Computed values

HSE06 run on BaFe2C2 (space group I4/mmm) finished: formation energy per atom = 0.5 eV/atom
r2SCAN+D3(BJ) run on Rb2Na4Ag2SO3 (space group Pm) (remark: doubtful: it includes the strain energy of another functional's geometry) finished: formation energy per atom = -1.1 eV/atom